Computed values

With r2SCAN+rVV10, we obtain for a surface Al atom (bonded to 2 F and O, and to 2 F of the adsorbate; 0.9 Å below the adsorbate-free surface's top heavy atom) beside reacted NF3 (split into NO (with O from the slab, with no bond to the surface) and 3 × F (on Al)) on amorphous Al2O3 with 7.2 F per nm² (coverage 0.90 per nm²) (remark: one small patch, and a learned potential made the glass; the surface is metastable, as it has a lower form; other products may be lower) a min. Al-F bond distance of 1.74 angstrom, a longest Al–F bond length of 1.78 angstrom, an Al–O bond length of 1.82 angstrom, a shortest Al–F bond length to the adsorbate of 1.74 angstrom and a longest Al–F bond length to the adsorbate of 1.85 angstrom.